Crystal, Space group, Functional, E_f [eV atom⁻¹]
orthorhombic ordered InTe0.25S0.75, Fmm2, DFT-HSE06, -0.46